DFT results

DFT-LDA run on Pd2Pt4Ge3 (010) surface [Amm2], 17.4 Å thick film finished: surface energy per unit area = 1.75 J/m2